Computed values

Formula, Symmetry, Case, Theory, Energy of formation [eV/atom]
monoclinic Nb2WS6, "C2/m, No. 12", "free-standing 2D crystal, 1 layer", rVV10, -0.89